Simulation summary

With r²SCAN+rVV10, we obtain for the coincidence interface of Cu(111) with Al-terminated wurtzite AlN(0001) (matched at 13:9 surface cells, rotated by 13.9°, AlN strained by -2.2% and -2.2%) (remark: not checked against measurements; an idealized interface) a work of cleaving inside the Cu, leaving its interfacial layer attached of 3.34 J/m².
Calculations on the coincidence interface of Cu(111) with W(110) (matched at 10:8 surface cells, rotated by 5.3°, W strained by -0.3% and -2.3%) with PBEsol (remark: not checked against measurements; an idealized interface) yield a work of cleaving inside the Cu, leaving its interfacial layer attached of 3.30 J/m².
Calculations on the coincidence interface of Cu(111) with C-terminated 3C-SiC(-1-1-1) (matched at 13:9 surface cells, rotated by 13.9°, SiC strained by -1.4% and -1.4%) with PBEsol (remark: not checked against measurements; an idealized interface) yield a work of cleaving inside the Cu, leaving its interfacial layer attached of 3.52 J/m².
With r²SCAN+rVV10, we obtain for the coherent interface of Cu(111) with two sheets of h-BN (matched at 1:1 surface cells, rotated by 0°, BN strained by 0.7% and 0.7%) (remark: not checked against measurements; an idealized interface) a work of cleaving inside the Cu, leaving its interfacial layer attached of 3.28 J/m².
Calculations on the coincidence interface of Cu(111) with Ru(0001) (matched at 13:12 surface cells, rotated by 16.1°, Ru strained by -2.7% and -2.7%) with PBEsol (remark: not checked against measurements; an idealized interface) yield a work of cleaving inside the Cu, leaving its interfacial layer attached of 3.36 J/m².